Simulation summary

According to r2SCAN, La$_2$O$_2$Te [I4/mmm, no. 139] (+2.25% [110] uniaxial strain) has a lowest optical phonon at the zone centre (negative if imaginary) of 63.73 cm⁻¹, a mean lattice thermal conductivity at 300 K of 7.091 W/(m K), a lattice thermal conductivity across the c axis at 300 K of 8.820 W/(m K), a lattice thermal conductivity along the c axis at 300 K of 3.634 W/(m K) and a mean lattice thermal conductivity at 300 K with a single isotope of each element of 7.256 W/(m K).